Task: estimate the r2SCAN meta-GGA result for an O atom (bonded to 2 In and 2 Zn; 2.80 Å from the defect) at an O vacancy holding one H (charge +1; as H on metal; the missing O was bonded to 2 In and 1 Zn; nearest metals Zn at 2.1 Å, In at 2.1 Å, In at 2.1 Å, Ga at 3.0 Å and Zn at 3.5 Å) in a-InGaZnO4 (cooling rate 3 K/ps) (remark: such values missed their lab check; a learned potential made the glass).
Answer: C_Q(¹⁷O) -2.49 MHz and electric-field-gradient (EFG) asymmetry η 0.83